A Cl atom (bonded to 3 Ir of the surface; one of 2 alike) of reacted SOCl2 (split into OS (on Ir) and 2 × Cl (on Ir)) on bare Ir(111) (coverage 0.98 per nm²) was studied in r2SCAN+rVV10 (remark: other products may be lower), where its shortest bond length Cl-Ir (to the surface) equals 2.48 Å, its longest bond length Cl-Ir (to the surface) equals 2.53 Å and its height above the adsorbate-free surface's top heavy atom equals 1.9 Å.